DFT results

compound; space group; case; method; remark; CBM effective mass [mₑ]
Cd4MgSe5; I-4; -; LDA; -; 0.08
BaCaZnP2; Cmc21; -; AM05; -; 0.32
Zr3PtS8; P-3m1; -; rev-vdW-DF2; -; 0.59
CuCNS; P63mc; -1.6% uniaxial strain along [1-100]; GLLB-SC; doubtful; 0.84
monoclinic C2H4O2SSe; Pc; -1% uniaxial strain along [010]; HSE06+D3; -; 1.09
rhombohedral ordered Mg0.6Cd0.4S; R3m; -; EV93; -; 0.24
monoclinic Sc2Ga4AlInO12; C2; -; PBEsol; -; 0.34
Ba3Mg4Zn2Sb6; P31m; -; PBEsol; -; 0.12